Simulation summary

When C₇H₉NOS (#14) is calculated with r2SCAN+rVV10, the average electron effective mass is 3.20 mₑ. When Au₁₀BaSb (#47) is calculated with DFT (r2SCAN), the EFG tensor eigenvalue Vzz for Ba is 7.36 ×10²¹ V/m², the asymmetry parameter of the electric field gradient at Ba is 0.40, the magnitude of the Ba quadrupole coupling constant is 42.0 MHz, the position of the highest-frequency peak in the barium NQR spectrum is 21.5 MHz, the EFG tensor eigenvalue Vzz for Sb is -16.1 ×10²¹ V/m² and the asymmetry parameter of the electric field gradient at Sb is 0.39. We ran DFT (r2SCAN) on Y₂LaCaS₄ (#10) and found that its formation energy is -2.34 eV/atom. When Mg5Pd3 (P-62m) is calculated with DFT (r2SCAN), the elastic stiffness constant C11 is 127 GPa, the elastic stiffness constant C12 is 78.7 GPa, the elastic stiffness constant C13 is 36.1 GPa, the elastic stiffness constant C33 is 194 GPa and the elastic stiffness constant C44 is 23.2 GPa. We ran r2SCAN+rVV10 on HfScCa₂Sb₄ (#10) and found that its real part of the dielectric function at 633 nm is 1.2 and its optical dielectric constant (imaginary part, 633 nm) is 12. When VHgLiO₄ (#113) is calculated with r2SCAN+rVV10, the energy above the hull (EAH) is 15 meV per atom, the cohesive energy Ec is 4.62 eV/atom, the density is 5.66 g/cm³ and the formation energy per atom including spin-orbit coupling is -1.953 eV/atom. When PdC₄N₂H₆Br₂ (#14) is calculated with r2SCAN+rVV10, the first-neighbor distance r(C–H) is 1.09 Å, the first-neighbor distance r(C–N) is 1.15 Å, the first-neighbor distance r(Pd–N) is 1.95 Å and the first-neighbor distance r(Pd–Br) is 2.44 Å. When SnMgCa (#11) is calculated with DFT (r2SCAN), the energy separation between the two highest valence bands is 0.00 eV. We ran DFT (r2SCAN) on Ga₆YLa (#123) and found that its shortest Ga–Ga distance is 3.02 Å, its first-neighbor distance r(Y–Ga) is 3.02 Å and its first-neighbor distance r(La–Ga) is 3.08 Å. When CuAl2Cr3S8 (R3m) is calculated with DFT (r2SCAN), the shear modulus of elasticity is 49.9 GPa, the modulus of elasticity in tension is 128 GPa, the Poisson's ratio ν is 0.28, the density is 3.59 g/cm³, the bulk modulus B is 98.1 GPa and the universal anisotropy index A^U is 0.21. When ScRb₆S₄ (#186) is calculated with r2SCAN+rVV10, the first-neighbor distance r(Sc–S) is 2.45 Å and the first-neighbor distance r(Rb–S) is 3.36 Å. We ran hybrid DFT (HSE06) on Au₄Ba₃P₂ (#12) and found that its bandgap calculated with spin–orbit coupling (SOC) is 0.00 eV. When NbCs₂I₅Br (#107) is calculated with r2SCAN+rVV10, the unsigned on-site spin magnetic moment (Nb, w/ SOC) is 0.67 Bohr magnetons. We ran r2SCAN+U on Mg₃Fe₃As₄O₁₆ (#14) and found that its average electron effective mass is 0.45 mₑ. We ran DFT (r2SCAN) on Ti6Fe5 (Immm) and found that its plasma frequency ωp is 4.25 eV, its square root of the mean-square Fermi velocity is 4.93 ×10⁵ m/s, its figure of merit ρ0λ is 13.8 ×10⁻¹⁶ Ω m², its minimum plasma energy ħω_p is 3.99 eV, its largest intraband plasma frequency is 4.64 eV and its resistivity–mean free path product along the best axis is 11.0 ×10⁻¹⁶ Ω m². We ran DFT (r2SCAN) on AgCrTi (#129) and found that its logarithmic derivative of the magnetic moment with respect to volume is 2.01 and its bulk modulus B is 108 GPa. We ran DFT (r2SCAN) on Ir2Al5 (P63/mmc) and found that its real part of the dielectric function at 633 nm is 10 and its optical dielectric constant (imaginary part, 633 nm) is 19. When GaNbTaC (#164) is calculated with DFT (r2SCAN), the plasma frequency ωp is 4.69 eV, the square root of the mean-square Fermi velocity is 5.58 ×10⁵ m/s, the figure of merit ρ0λ is 13.7 ×10⁻¹⁶ Ω m², the minimum plasma energy ħω_p is 2.69 eV, the largest intraband plasma frequency is 5.42 eV and the resistivity–mean free path product along the best axis is 10.5 ×10⁻¹⁶ Ω m². When Zn₄Au₃CuCa₂ (#115) is calculated with DFT (r2SCAN), the 3d-projected local density of states at the Fermi level per eV per calcium atom is 0.54, the 3d-projected local density of states at the Fermi level per eV per copper atom is 0.075, the 5d-projected local density of states at the Fermi level per eV per gold atom is 0.059 and the 3d-projected local density of states at the Fermi level per eV per zinc atom is 0.006. We ran r2SCAN+rVV10 on ZrK₂I₂Br₄ (#12) and found that its EFG tensor eigenvalue Vzz for Br is 10.9 ×10²¹ V/m², its asymmetry parameter of the electric field gradient at Br is 0.09, its magnitude of the Br quadrupole coupling constant is 81.1 MHz and its position of the highest-frequency peak in the bromine NQR spectrum is 40.6 MHz. When Sc₃Ca₂S₆ (#12) is calculated with DFT (r2SCAN), the Bader volume averaged over Ca sites is 13.1 Å³, the Bader volume averaged over Sc sites is 10.4 Å³ and the Bader volume averaged over S sites is 29.7 Å³. We ran DFT (r2SCAN) on Rh₅WMg₂B₂ (#127) and found that its unscreened plasma energy of the conduction electrons is 3.64 eV, its lowest bare plasma energy over all polarisations is 2.89 eV, its energy of the lowest plasmon mode is 16.82 eV, its opaque-surface solar absorptance α_sol is 46 %, its visible light transmittance of a 10 nm film is 26 % and its width of the energy range where the principal components of Re ε differ in sign is 0.00 eV. When Fe₂O₇C₂ (#15) is calculated with r2SCAN+U+rVV10, the volume per atom is 12.3 A^3/atom. We ran r2SCAN+rVV10 on Sr2Ca2Sb2S (I4/mmm) and found that its volume per atom is 32.6 A^3/atom. We ran DFT (r2SCAN) on SnInBa (#194) and found that its bulk modulus K is 34 GPa. We ran DFT (r2SCAN) on CuIr₉Nb₂ (#123) and found that its EFG tensor eigenvalue Vzz for Nb is -0.65 ×10²¹ V/m², its asymmetry parameter of the electric field gradient at Nb is 0.00, its magnitude of the Nb quadrupole coupling constant is 5.01 MHz, its position of the highest-frequency peak in the niobium NQR spectrum is 0.836 MHz, its EFG tensor eigenvalue Vzz for Cu is 0.54 ×10²¹ V/m² and its asymmetry parameter of the electric field gradient at Cu is 0.00. We ran DFT (r2SCAN) on Pt₂IrFe₅ (#139) and found that its bandgap calculated with spin–orbit coupling (SOC) is 0.00 eV. When CuPd₄BaSb₂ (#166) is calculated with DFT (r2SCAN), the Bader volume averaged over Ba sites is 28.1 Å³, the Bader volume averaged over Pd sites is 20.1 Å³, the Bader volume averaged over Cu sites is 11.3 Å³ and the Bader volume averaged over Sb sites is 23.0 Å³. When K₄Er(P₃O₉)₂Cl·3H₂O (#176) is calculated with DFT (r2SCAN), the shear modulus of elasticity is 16.5 GPa, the modulus of elasticity in tension is 41.3 GPa, the Poisson's ratio ν is 0.25, the density is 2.88 g/cm³, the bulk modulus B is 23.4 GPa and the universal anisotropy index A^U is 1.5. We ran r2SCAN+U on Pu₃K₅O₁₂ (#189) and found that its volume per atom is 17.1 A^3/atom. We ran DFT (r2SCAN) on AuPt₉Fe₂ (#123) and found that its electronic density of states N(EF) with SO coupling is 0.74 per eV per atom. We ran DFT (r2SCAN) on AgCu₃La₂Ge₄ (#115) and found that its computed band gap Eg is 0.00 eV.